Relaxed structures from a DFT study of B on Si's site at the Si core of the basal 90° Shockley partial in SiC (P63mc)

They can include metastable forms and reference structures, such as a clean host or a free molecule. Learned potentials proposed many of the starting structures, and made any amorphous part.

The defect in the dipole's cell (BC448Si447, charge -1), relaxed in r2SCAN:
896
Lattice="19.5304 -20.1947 -1.4829 17.7455 20.1947 1.5496 0 0 12.3107" pbc="T T T"
C 7.011 -2.981 -0.085
Si 5.333 -2.255 -0.105
C 19.1 -17.971 -0.037
Si 20.897 -17.346 -0.037
C 20.982 -15.452 -0.013
C 15.686 -15.428 -0.016
Si 17.458 -14.804 -0.01
Si 22.775 -14.826 -0.005
C 17.498 -12.909 0.012
C 22.815 -12.921 0.021
Si 15.734 -12.28 0.013
Si 21.041 -12.286 0.02
Si 26.389 -12.312 0.045
C 10.429 -10.42 0.024
C 15.736 -10.399 0.033
C 21.053 -10.39 0.039
Si 13.962 -9.783 0.033
Si 19.273 -9.76 0.04
Si 24.62 -9.743 0.049
C 8.649 -7.955 0.006
Si 10.421 -7.36 0.038
C 31.812 -5.317 0.026
Si 6.935 -4.855 -0.033
Si 28.179 -4.565 0.035
C 33.735 -2.811 -0.01
C 28.174 -2.604 0
Si 31.962 -2.147 -0.024
C 26.399 -10.395 0.051
C 13.942 -7.902 0.052
C 19.252 -7.863 0.061
C 24.617 -7.828 0.065
C 29.973 -7.824 0.051
Si 15.697 -7.26 0.061
Si 21.024 -7.228 0.066
Si 26.4 -7.17 0.066
C 10.413 -5.51 0.062
C 15.646 -5.376 0.086
C 20.97 -5.338 0.088
C 26.386 -5.253 0.081
Si 12.14 -4.821 0.085
Si 17.395 -4.727 0.091
Si 22.741 -4.686 0.096
C 12.085 -2.935 0.133
C 17.279 -2.835 0.116
C 22.623 -2.797 0.126
Si 15.485 -2.22 0.125
Si 20.8 -2.185 0.121
C 20.581 -0.303 0.141
Si 18.778 0.322 0.13
Si 10.322 -2.409 0.156
Si 26.237 -2.02 0.158
C 15.258 -0.334 0.153
Si 13.431 0.277 0.198
Si 24.101 0.369 0.224
C 25.908 -0.164 0.407
C 9.898 -0.575 0.452
C 8.31 -0.559 1.1
C 29.589 -0.194 1.298
C 4.437 -2.877 1.446
Si 7.891 -2.393 1.441
Si 2.712 -2.215 1.449
C 2.93 -0.319 1.409
Si 4.758 0.292 1.363
Si 31.378 0.384 1.429
C 4.937 2.183 1.427
Si 6.777 2.768 1.437
Si 18.238 -17.335 1.504
C 23.656 -15.471 1.53
C 18.326 -15.442 1.525
Si 14.825 -14.783 1.526
Si 20.107 -14.813 1.53
C 14.855 -12.898 1.548
Si 13.089 -12.279 1.549
Si 7.768 -7.354 1.538
C 7.78 -5.497 1.521
C 30.998 -2.757 1.527
Si 34.666 -2.185 1.523
Si 29.201 -2.042 1.497
C 34.876 -0.292 1.486
Si 36.678 0.332 1.497
C 31.578 2.271 1.497
Si 33.349 2.877 1.51
Si 28.135 2.983 1.53
C 6.82 4.676 1.493
C 28.171 4.849 1.54
Si 29.938 5.436 1.539
C 12.207 9.778 1.55
Si 10.429 10.441 1.543
C 15.8 12.309 1.529
C 21.1 12.282 1.533
Si 17.584 12.931 1.526
Si 22.872 12.884 1.535
Si 12.241 12.977 1.527
C 17.644 14.824 1.504
C 22.909 14.762 1.51
Si 14.097 15.487 1.501
Si 19.434 15.451 1.499
C 19.554 17.349 1.467
Si 17.808 17.995 1.468
C 20.151 -12.913 1.554
C 25.488 -12.944 1.576
Si 18.382 -12.284 1.555
Si 23.712 -12.293 1.566
C 13.088 -10.409 1.567
C 18.389 -10.395 1.575
C 23.726 -10.388 1.583
Si 11.313 -9.811 1.566
Si 16.613 -9.766 1.576
Si 21.943 -9.752 1.583
Si 27.291 -9.742 1.594
C 11.303 -7.948 1.577
C 16.589 -7.876 1.596
C 21.93 -7.849 1.602
C 27.296 -7.816 1.601
Si 13.054 -7.301 1.592
Si 18.353 -7.242 1.603
Si 23.709 -7.203 1.607
Si 29.079 -7.165 1.588
C 13.02 -5.426 1.62
C 18.296 -5.355 1.626
C 23.668 -5.306 1.627
C 29.093 -5.235 1.575
Si 9.543 -4.92 1.602
Si 14.754 -4.754 1.629
Si 20.057 -4.712 1.632
Si 30.921 -4.655 1.561
Si 25.45 -4.63 1.63
C 10.511 2.084 1.648
C 21.251 2.229 1.648
Si 12.306 2.768 1.647
Si 17.705 2.835 1.641
Si 22.995 2.872 1.649
C 12.238 4.672 1.604
C 17.616 4.725 1.612
C 22.921 4.759 1.613
Si 8.627 5.288 1.56
Si 14.022 5.331 1.604
Si 19.383 5.363 1.609
Si 24.669 5.419 1.6
C 8.636 7.22 1.555
C 13.992 7.239 1.579
C 19.34 7.257 1.584
C 24.644 7.295 1.579
C 29.952 7.311 1.558
Si 12.205 7.865 1.569
Si 17.56 7.878 1.579
Si 22.872 7.889 1.58
Si 28.178 7.913 1.563
C 17.551 9.77 1.557
C 22.857 9.763 1.563
Si 15.777 10.407 1.55
Si 21.09 10.394 1.556
Si 26.398 10.375 1.566
C 9.558 -3.089 1.666
C 14.653 -2.86 1.662
C 19.936 -2.82 1.656
C 25.353 -2.738 1.668
Si 12.87 -2.262 1.682
Si 18.13 -2.201 1.656
Si 23.495 -2.148 1.669
C 17.924 -0.316 1.671
C 23.223 -0.278 1.721
Si 16.112 0.308 1.683
Si 21.433 0.338 1.682
C 15.94 2.201 1.651
C 26.434 2.274 1.663
C 12.579 -0.379 1.764
Si 10.707 0.184 1.892
B 26.588 0.587 1.917
Si 7.492 0.206 2.747
Si 28.687 0.542 2.752
C 5.62 -0.361 2.873
C 19.1 -17.971 3.04
Si 20.897 -17.346 3.04
Si 6.935 -4.855 3.045
C 7.011 -2.981 2.993
Si 5.333 -2.255 2.973
C 32.228 -0.263 2.972
Si 2.07 0.32 2.956
Si 34.024 0.348 3.018
C 7.685 2.104 2.967
C 2.239 2.212 2.979
C 34.201 2.238 3.045
C 28.994 2.382 3.04
Si 4.054 2.826 2.975
Si 30.744 2.929 3.041
Si 5.929 5.333 3.033
C 14.975 14.841 3.043
C 20.289 14.806 3.043
Si 22.07 15.42 3.04
Si 16.777 15.466 3.039
C 16.894 17.363 3.012
C 20.982 -15.452 3.065
C 15.686 -15.427 3.061
Si 17.458 -14.804 3.067
Si 22.775 -14.826 3.072
C 17.498 -12.909 3.089
C 22.815 -12.921 3.099
Si 15.734 -12.279 3.09
Si 21.041 -12.285 3.097
Si 26.389 -12.312 3.123
C 10.429 -10.419 3.101
C 15.736 -10.398 3.11
C 21.053 -10.39 3.117
C 26.399 -10.395 3.129
Si 13.962 -9.782 3.11
Si 19.273 -9.76 3.118
Si 24.62 -9.743 3.126
C 8.648 -7.954 3.083
C 13.942 -7.902 3.129
C 19.252 -7.863 3.138
C 24.617 -7.828 3.142
C 29.973 -7.824 3.128
Si 10.421 -7.36 3.115
Si 15.697 -7.26 3.138
Si 21.025 -7.227 3.144
Si 26.4 -7.169 3.143
C 10.413 -5.51 3.139
C 31.812 -5.316 3.103
Si 28.178 -4.564 3.11
C 33.734 -2.811 3.068
C 28.172 -2.602 3.07
Si 31.962 -2.147 3.051
Si 9.545 2.692 3.139
C 9.528 4.626 3.118
C 14.937 4.709 3.149
C 25.549 4.815 3.134
C 30.807 4.809 3.071
Si 11.321 5.297 3.133
Si 16.712 5.352 3.146
Si 22.035 5.377 3.146
Si 27.298 5.453 3.088
C 11.311 7.22 3.11
C 16.672 7.251 3.121
C 21.996 7.266 3.123
C 27.295 7.32 3.099
Si 9.531 7.868 3.094
Si 14.886 7.872 3.115
Si 20.222 7.881 3.119
Si 25.521 7.905 3.113
C 9.537 9.79 3.082
C 14.882 9.772 3.093
C 20.208 9.766 3.099
C 25.512 9.769 3.106
Si 13.105 10.418 3.086
Si 18.439 10.402 3.092
Si 23.739 10.381 3.099
C 13.127 12.329 3.069
C 18.458 12.299 3.069
C 23.74 12.257 3.079
Si 14.919 12.946 3.064
Si 20.234 12.917 3.068
C 15.646 -5.376 3.163
C 20.97 -5.337 3.166
C 26.385 -5.252 3.156
Si 12.14 -4.821 3.163
Si 17.395 -4.727 3.169
Si 22.741 -4.686 3.172
C 12.085 -2.935 3.211
C 17.279 -2.835 3.194
C 22.623 -2.796 3.202
Si 10.322 -2.409 3.234
Si 15.485 -2.22 3.203
Si 20.8 -2.185 3.197
Si 26.235 -2.014 3.184
C 15.258 -0.334 3.231
C 20.582 -0.303 3.216
Si 18.778 0.322 3.208
C 13.247 2.17 3.2
C 18.608 2.214 3.184
C 23.867 2.26 3.192
Si 15.023 2.817 3.184
Si 20.363 2.849 3.181
Si 25.586 2.935 3.158
C 20.277 4.737 3.152
C 25.907 -0.153 3.273
Si 13.431 0.277 3.276
Si 24.094 0.373 3.251
C 9.898 -0.575 3.53
C 8.31 -0.559 4.177
C 29.591 -0.191 4.351
Si 4.758 0.292 4.441
C 4.437 -2.877 4.524
Si 7.891 -2.393 4.519
Si 2.712 -2.215 4.526
C 2.93 -0.319 4.486
Si 31.379 0.383 4.488
C 4.937 2.183 4.505
Si 6.777 2.768 4.515
C 19.554 17.349 4.545
Si 17.808 17.995 4.545
C 18.005 19.891 4.518
Si 18.239 -17.334 4.581
C 23.656 -15.471 4.607
C 18.326 -15.442 4.602
Si 14.829 -14.78 4.604
Si 20.107 -14.813 4.607
C 14.857 -12.896 4.626
C 20.151 -12.913 4.631
Si 13.09 -12.276 4.628
Si 18.382 -12.284 4.632
Si 23.712 -12.293 4.644
C 13.088 -10.408 4.645
Si 11.313 -9.811 4.643
Si 7.767 -7.354 4.616
C 7.78 -5.497 4.598
Si 30.921 -4.655 4.638
C 30.996 -2.757 4.604
Si 34.666 -2.185 4.599
Si 29.201 -2.039 4.567
C 34.875 -0.292 4.562
Si 36.678 0.332 4.574
C 31.578 2.272 4.571
Si 33.349 2.877 4.585
Si 28.161 3.014 4.596
C 6.82 4.676 4.571
C 28.178 4.867 4.619
Si 8.627 5.288 4.638
Si 29.945 5.445 4.614
C 8.636 7.22 4.632
C 29.954 7.317 4.636
Si 12.205 7.865 4.647
Si 28.179 7.914 4.639
C 12.206 9.778 4.628
C 17.551 9.77 4.635
C 22.857 9.763 4.641
Si 10.429 10.442 4.621
Si 15.777 10.407 4.628
Si 21.09 10.394 4.634
Si 26.398 10.375 4.644
C 15.8 12.309 4.607
C 21.1 12.282 4.611
Si 17.584 12.931 4.604
Si 22.872 12.884 4.612
Si 12.241 12.978 4.605
C 17.644 14.824 4.582
C 22.909 14.762 4.588
Si 14.096 15.487 4.579
Si 19.434 15.451 4.577
C 25.488 -12.944 4.654
C 18.389 -10.394 4.652
C 23.726 -10.388 4.661
Si 16.613 -9.766 4.653
Si 21.943 -9.751 4.66
Si 27.291 -9.742 4.671
C 11.303 -7.948 4.654
C 16.589 -7.876 4.674
C 21.93 -7.848 4.679
C 27.296 -7.815 4.678
Si 13.055 -7.301 4.67
Si 18.354 -7.242 4.68
Si 23.71 -7.201 4.684
Si 29.079 -7.164 4.666
C 13.02 -5.426 4.697
C 18.297 -5.355 4.703
C 23.67 -5.303 4.704
C 29.092 -5.234 4.652
Si 9.543 -4.92 4.679
Si 14.754 -4.753 4.707
Si 20.057 -4.711 4.709
Si 25.451 -4.624 4.699
C 9.558 -3.089 4.744
C 14.653 -2.86 4.74
C 19.937 -2.82 4.733
C 25.361 -2.72 4.729
Si 18.131 -2.201 4.734
Si 23.498 -2.146 4.74
C 17.924 -0.316 4.748
C 10.511 2.084 4.726
C 15.94 2.201 4.729
C 21.253 2.229 4.725
C 26.427 2.396 4.724
Si 12.306 2.768 4.725
Si 17.706 2.835 4.719
Si 22.995 2.872 4.72
C 12.238 4.672 4.682
C 17.616 4.725 4.69
C 22.922 4.759 4.689
Si 14.022 5.331 4.681
Si 19.383 5.363 4.686
Si 24.669 5.419 4.67
C 13.992 7.239 4.656
C 19.34 7.257 4.662
C 24.644 7.294 4.655
Si 17.56 7.878 4.657
Si 22.872 7.889 4.657
Si 12.87 -2.262 4.76
C 12.579 -0.379 4.842
C 23.241 -0.272 4.786
Si 16.112 0.308 4.761
Si 21.438 0.339 4.754
Si 26.623 0.549 4.923
Si 10.707 0.184 4.97
Si 7.492 0.206 5.824
Si 28.822 0.546 5.869
C 5.62 -0.361 5.951
C 32.226 -0.262 6.045
Si 2.07 0.32 6.034
C 7.685 2.104 6.044
C 19.1 -17.97 6.117
Si 20.898 -17.346 6.118
C 20.983 -15.451 6.143
C 15.688 -15.426 6.139
Si 17.46 -14.803 6.145
Si 22.775 -14.826 6.15
Si 6.935 -4.855 6.122
C 7.011 -2.981 6.071
C 33.734 -2.811 6.145
Si 5.333 -2.255 6.051
Si 31.961 -2.147 6.127
Si 34.024 0.348 6.093
C 2.239 2.212 6.057
C 34.201 2.238 6.122
C 29.006 2.394 6.117
Si 4.054 2.826 6.052
Si 30.761 2.939 6.118
C 30.811 4.815 6.149
Si 5.929 5.334 6.111
C 13.127 12.329 6.146
C 18.458 12.299 6.147
Si 14.919 12.946 6.142
Si 20.234 12.917 6.145
C 14.975 14.841 6.121
C 20.289 14.806 6.121
Si 22.07 15.42 6.118
Si 16.776 15.466 6.116
C 16.894 17.363 6.09
C 17.499 -12.909 6.167
C 22.815 -12.921 6.177
Si 15.735 -12.278 6.168
Si 21.041 -12.285 6.175
Si 26.389 -12.311 6.2
C 10.429 -10.418 6.18
C 15.736 -10.398 6.188
C 21.053 -10.39 6.195
C 26.399 -10.394 6.206
Si 13.963 -9.782 6.188
Si 19.273 -9.759 6.196
Si 24.62 -9.743 6.204
C 8.648 -7.955 6.161
C 13.942 -7.902 6.207
C 19.252 -7.863 6.216
C 24.616 -7.827 6.219
C 29.973 -7.823 6.206
Si 10.421 -7.36 6.193
Si 15.698 -7.26 6.216
Si 21.025 -7.227 6.221
Si 26.399 -7.168 6.219
C 10.413 -5.51 6.217
C 15.646 -5.376 6.241
C 20.971 -5.336 6.243
C 31.812 -5.316 6.18
C 26.383 -5.247 6.232
Si 12.14 -4.821 6.24
Si 17.395 -4.727 6.247
Si 22.743 -4.685 6.249
Si 28.179 -4.567 6.189
C 28.169 -2.601 6.152
Si 9.545 2.692 6.216
C 9.528 4.626 6.196
C 14.937 4.709 6.227
C 20.278 4.736 6.23
C 25.545 4.831 6.217
Si 11.321 5.297 6.211
Si 16.712 5.352 6.223
Si 22.035 5.378 6.224
Si 27.3 5.461 6.167
C 11.31 7.22 6.188
C 16.672 7.251 6.199
C 21.997 7.266 6.201
C 27.295 7.324 6.178
Si 9.531 7.868 6.172
Si 14.886 7.872 6.192
Si 20.222 7.881 6.197
Si 25.52 7.906 6.19
C 9.537 9.79 6.16
C 14.882 9.772 6.17
C 20.208 9.766 6.176
C 25.511 9.77 6.184
Si 13.105 10.418 6.164
Si 18.439 10.402 6.17
Si 23.739 10.382 6.177
C 23.74 12.257 6.157
C 12.085 -2.935 6.288
C 17.28 -2.835 6.271
C 22.627 -2.794 6.278
Si 10.322 -2.409 6.312
Si 15.485 -2.22 6.281
Si 20.801 -2.184 6.274
Si 26.227 -2.064 6.28
C 15.259 -0.334 6.309
C 20.587 -0.302 6.292
Si 18.78 0.322 6.284
Si 24.057 0.37 6.346
C 13.247 2.17 6.277
C 18.609 2.214 6.262
C 23.867 2.261 6.271
Si 15.023 2.817 6.262
Si 20.363 2.849 6.258
Si 25.572 2.967 6.254
C 25.849 -0.214 6.443
Si 13.431 0.277 6.354
C 9.898 -0.575 6.608
C 8.31 -0.559 7.255
C 29.617 -0.194 7.452
Si 4.758 0.292 7.518
C 4.437 -2.876 7.602
Si 7.891 -2.393 7.596
Si 2.712 -2.214 7.604
C 2.93 -0.319 7.564
C 34.875 -0.291 7.639
Si 31.403 0.384 7.574
C 4.937 2.183 7.583
Si 6.777 2.768 7.592
C 6.82 4.676 7.648
C 19.554 17.349 7.623
Si 17.808 17.995 7.623
C 18.005 19.891 7.595
Si 18.24 -17.334 7.659
C 23.656 -15.471 7.685
C 18.327 -15.442 7.68
Si 14.83 -14.78 7.682
Si 20.108 -14.812 7.685
C 14.857 -12.896 7.704
C 20.151 -12.913 7.709
C 25.488 -12.944 7.731
Si 13.09 -12.276 7.706
Si 18.382 -12.283 7.71
Si 23.712 -12.293 7.722
C 13.088 -10.408 7.723
C 18.389 -10.394 7.73
C 23.726 -10.387 7.738
Si 11.313 -9.811 7.722
Si 16.614 -9.766 7.731
Si 21.943 -9.752 7.738
Si 27.291 -9.741 7.749
C 11.303 -7.948 7.732
Si 7.767 -7.354 7.693
Si 13.055 -7.301 7.748
Si 29.079 -7.165 7.744
C 7.78 -5.497 7.676
C 29.092 -5.234 7.73
Si 30.923 -4.657 7.716
C 30.998 -2.758 7.682
Si 34.666 -2.185 7.677
Si 29.206 -2.047 7.651
Si 36.678 0.332 7.652
C 31.584 2.274 7.65
Si 33.354 2.879 7.664
Si 28.165 3.015 7.678
C 28.178 4.867 7.696
Si 8.627 5.288 7.716
Si 29.946 5.446 7.693
C 8.636 7.22 7.71
C 13.992 7.239 7.734
C 19.34 7.256 7.74
C 24.643 7.299 7.735
C 29.954 7.318 7.714
Si 12.204 7.865 7.725
Si 17.561 7.878 7.734
Si 22.871 7.89 7.736
Si 28.179 7.916 7.718
C 12.206 9.778 7.705
C 17.551 9.77 7.712
C 22.857 9.764 7.718
Si 10.429 10.442 7.698
Si 15.777 10.407 7.706
Si 21.09 10.394 7.712
Si 26.397 10.375 7.722
C 15.8 12.309 7.684
C 21.1 12.282 7.689
Si 17.584 12.931 7.682
Si 22.872 12.884 7.69
Si 12.241 12.977 7.682
C 17.644 14.824 7.659
C 22.909 14.762 7.666
Si 14.096 15.487 7.656
Si 19.434 15.451 7.654
C 16.59 -7.876 7.752
C 21.93 -7.849 7.757
C 27.295 -7.813 7.756
Si 18.354 -7.242 7.758
Si 23.709 -7.203 7.762
C 13.02 -5.426 7.775
C 18.298 -5.354 7.781
C 23.667 -5.306 7.783
Si 9.543 -4.92 7.757
Si 14.754 -4.753 7.785
Si 20.058 -4.711 7.787
Si 25.448 -4.635 7.785
C 9.558 -3.089 7.822
C 14.653 -2.86 7.817
C 19.939 -2.819 7.811
C 25.355 -2.739 7.823
Si 12.87 -2.262 7.837
Si 18.132 -2.201 7.812
Si 23.493 -2.151 7.824
C 17.927 -0.316 7.826
Si 16.113 0.308 7.838
Si 21.429 0.338 7.838
C 10.511 2.084 7.804
C 15.941 2.201 7.806
C 21.251 2.229 7.803
C 26.429 2.391 7.798
Si 12.306 2.768 7.803
Si 17.706 2.835 7.797
Si 22.992 2.874 7.804
C 12.238 4.672 7.76
C 17.617 4.725 7.768
C 22.922 4.76 7.768
Si 14.022 5.331 7.759
Si 19.384 5.362 7.764
Si 24.666 5.427 7.754
C 12.579 -0.379 7.92
C 23.227 -0.275 7.877
Si 10.707 0.184 8.047
Si 26.625 0.545 8.038
Si 7.492 0.206 8.902
C 5.619 -0.361 9.029
Si 28.829 0.545 8.961
C 7.011 -2.981 9.148
Si 5.333 -2.255 9.128
C 32.234 -0.263 9.129
Si 2.069 0.321 9.112
C 7.685 2.104 9.122
C 2.239 2.213 9.135
Si 4.053 2.826 9.13
C 19.1 -17.97 9.196
Si 20.897 -17.346 9.196
C 20.983 -15.451 9.221
C 15.687 -15.426 9.217
Si 17.459 -14.803 9.223
Si 22.775 -14.826 9.228
C 17.499 -12.909 9.245
Si 15.735 -12.279 9.247
C 8.648 -7.955 9.239
Si 6.935 -4.855 9.2
C 33.735 -2.811 9.222
C 28.171 -2.6 9.232
Si 31.964 -2.148 9.208
Si 34.029 0.348 9.174
C 34.203 2.239 9.201
C 29.006 2.393 9.197
Si 30.762 2.939 9.198
C 30.811 4.815 9.226
Si 5.929 5.334 9.188
Si 27.301 5.46 9.248
Si 9.53 7.868 9.249
C 9.536 9.79 9.238
C 14.882 9.772 9.248
Si 13.105 10.418 9.241
Si 18.439 10.402 9.247
C 13.127 12.329 9.224
C 18.458 12.299 9.225
C 23.74 12.257 9.234
Si 14.919 12.945 9.22
Si 20.234 12.917 9.223
C 14.975 14.841 9.198
C 20.289 14.806 9.199
Si 22.07 15.42 9.195
Si 16.777 15.466 9.194
C 16.894 17.363 9.167
C 22.815 -12.921 9.254
Si 21.041 -12.285 9.253
Si 26.389 -12.311 9.278
C 10.429 -10.419 9.257
C 15.736 -10.398 9.266
C 21.053 -10.39 9.273
C 26.399 -10.394 9.284
Si 13.962 -9.782 9.267
Si 19.273 -9.759 9.274
Si 24.62 -9.743 9.282
C 13.942 -7.902 9.285
C 19.252 -7.863 9.294
C 24.616 -7.827 9.298
C 29.973 -7.824 9.283
Si 10.421 -7.36 9.271
Si 15.697 -7.26 9.294
Si 21.025 -7.227 9.299
Si 26.399 -7.169 9.3
C 10.413 -5.51 9.295
C 15.646 -5.376 9.319
C 20.971 -5.337 9.321
C 31.813 -5.317 9.258
C 26.384 -5.249 9.315
Si 12.14 -4.821 9.318
Si 17.395 -4.727 9.324
Si 22.742 -4.686 9.329
Si 28.18 -4.568 9.268
C 17.28 -2.835 9.349
C 18.609 2.214 9.34
C 23.868 2.26 9.349
Si 9.545 2.692 9.294
Si 15.023 2.817 9.34
Si 20.364 2.848 9.338
Si 25.573 2.966 9.34
C 9.528 4.626 9.273
C 14.937 4.709 9.304
C 20.278 4.736 9.308
C 25.546 4.83 9.294
Si 11.321 5.297 9.288
Si 16.712 5.352 9.301
Si 22.036 5.377 9.304
C 11.31 7.221 9.265
C 16.672 7.251 9.276
C 21.997 7.265 9.279
C 27.295 7.323 9.255
Si 14.886 7.872 9.27
Si 20.222 7.88 9.275
Si 25.52 7.905 9.271
C 20.208 9.766 9.254
C 25.511 9.769 9.263
Si 23.739 10.382 9.255
C 12.085 -2.935 9.366
C 22.627 -2.794 9.361
Si 10.322 -2.409 9.389
Si 15.485 -2.22 9.358
Si 20.801 -2.184 9.354
Si 26.226 -2.065 9.371
C 15.258 -0.334 9.386
C 20.587 -0.302 9.376
Si 13.431 0.277 9.431
Si 18.78 0.322 9.365
Si 24.057 0.369 9.436
C 13.247 2.17 9.355
C 25.846 -0.215 9.544
C 9.898 -0.575 9.685
C 8.31 -0.559 10.333
C 29.62 -0.197 10.533
C 2.93 -0.319 10.642
Si 4.758 0.292 10.596
Si 18.239 -17.335 10.738
C 4.437 -2.876 10.679
Si 7.891 -2.393 10.674
Si 2.712 -2.214 10.682
Si 29.207 -2.048 10.733
C 34.875 -0.291 10.72
Si 36.677 0.332 10.731
Si 31.402 0.383 10.657
C 4.937 2.183 10.661
C 31.583 2.273 10.729
Si 6.777 2.768 10.67
Si 33.354 2.879 10.743
C 6.82 4.676 10.726
C 17.644 14.824 10.737
C 22.909 14.762 10.743
Si 14.097 15.486 10.734
Si 19.434 15.451 10.732
C 19.553 17.349 10.7
Si 17.808 17.995 10.7
C 18.003 19.891 10.673
C 23.656 -15.471 10.763
C 18.326 -15.442 10.758
Si 14.827 -14.782 10.76
Si 20.107 -14.813 10.763
C 14.856 -12.897 10.782
C 20.151 -12.913 10.787
C 25.488 -12.944 10.809
Si 13.089 -12.279 10.785
Si 18.382 -12.284 10.788
Si 23.712 -12.293 10.799
C 13.088 -10.409 10.801
C 18.389 -10.394 10.808
C 23.726 -10.388 10.816
Si 11.313 -9.811 10.799
Si 16.613 -9.766 10.809
Si 21.943 -9.752 10.816
Si 27.291 -9.742 10.827
C 11.303 -7.948 10.81
C 16.589 -7.876 10.829
C 21.93 -7.848 10.835
C 27.296 -7.816 10.834
Si 7.768 -7.354 10.771
Si 13.055 -7.301 10.826
Si 18.354 -7.242 10.836
Si 23.71 -7.202 10.84
Si 29.079 -7.165 10.822
C 7.78 -5.497 10.754
C 29.093 -5.235 10.808
Si 9.543 -4.92 10.835
Si 30.923 -4.657 10.794
C 31 -2.76 10.76
Si 34.666 -2.185 10.756
Si 28.161 3.011 10.762
C 12.238 4.672 10.837
C 17.616 4.725 10.845
C 22.923 4.757 10.847
C 28.179 4.864 10.774
Si 8.627 5.288 10.793
Si 14.022 5.331 10.837
Si 19.383 5.363 10.842
Si 24.67 5.416 10.839
Si 29.945 5.445 10.772
C 8.636 7.22 10.787
C 13.992 7.239 10.812
C 19.34 7.257 10.817
C 24.645 7.292 10.815
C 29.954 7.317 10.791
Si 12.204 7.865 10.802
Si 17.56 7.878 10.812
Si 22.872 7.888 10.815
Si 28.179 7.914 10.797
C 12.206 9.778 10.783
C 17.551 9.77 10.79
C 22.858 9.763 10.796
Si 10.429 10.442 10.776
Si 15.777 10.407 10.783
Si 21.09 10.394 10.789
Si 26.398 10.375 10.8
C 15.8 12.309 10.762
C 21.1 12.282 10.766
Si 17.584 12.931 10.759
Si 22.872 12.884 10.768
Si 12.241 12.977 10.76
C 13.02 -5.426 10.853
C 18.297 -5.355 10.858
C 23.669 -5.304 10.861
Si 14.754 -4.754 10.862
Si 20.057 -4.711 10.865
Si 25.451 -4.628 10.871
C 9.558 -3.089 10.899
C 14.653 -2.86 10.895
C 19.937 -2.82 10.889
C 25.36 -2.727 10.915
Si 12.87 -2.262 10.915
Si 18.131 -2.201 10.889
Si 23.498 -2.147 10.908
C 17.924 -0.316 10.904
Si 16.112 0.308 10.916
Si 21.438 0.338 10.923
C 10.511 2.084 10.881
C 15.94 2.201 10.884
C 21.253 2.229 10.882
C 26.428 2.391 10.877
Si 12.306 2.768 10.88
Si 17.706 2.835 10.874
Si 22.997 2.871 10.887
C 12.579 -0.379 10.997
C 23.24 -0.273 10.969
Si 10.707 0.184 11.125
Si 26.623 0.545 11.154
Si 7.492 0.206 11.98
Si 28.811 0.539 12.038
C 5.62 -0.361 12.106
C 32.225 -0.262 12.214
Si 2.07 0.32 12.189
C 7.685 2.104 12.2
C 2.239 2.212 12.213
Si 4.053 2.826 12.208
C 16.894 17.363 12.245
Si 34.023 0.348 12.255
C 34.201 2.238 12.28
C 29.003 2.386 12.275
Si 30.755 2.936 12.277
C 30.809 4.812 12.304
Si 5.929 5.333 12.266
Si 27.299 5.453 12.328
C 11.311 7.22 12.343
C 27.295 7.319 12.333
Si 9.531 7.868 12.327
Si 14.886 7.872 12.348
Si 25.521 7.905 12.348
C 9.537 9.79 12.315
C 14.882 9.772 12.326
C 20.208 9.766 12.332
C 25.512 9.769 12.34
Si 13.105 10.418 12.319
Si 18.439 10.402 12.325
Si 23.739 10.381 12.332
C 13.127 12.329 12.302
C 18.458 12.299 12.302
C 23.74 12.256 12.312
Si 14.919 12.945 12.297
Si 20.234 12.917 12.301
C 14.975 14.841 12.276
C 20.289 14.806 12.276
Si 22.07 15.42 12.273
Si 16.777 15.466 12.272
C 13.247 2.17 12.432
C 18.608 2.214 12.417
C 23.869 2.257 12.43
Si 9.545 2.692 12.372
Si 15.023 2.817 12.417
Si 20.363 2.848 12.415
Si 25.588 2.931 12.444
C 9.528 4.626 12.351
C 14.937 4.709 12.382
C 20.277 4.736 12.385
C 25.551 4.811 12.381
Si 11.321 5.297 12.366
Si 16.712 5.352 12.379
Si 22.035 5.377 12.381
C 16.672 7.251 12.354
C 21.996 7.265 12.356
Si 20.222 7.881 12.353
C 18.005 19.891 13.751
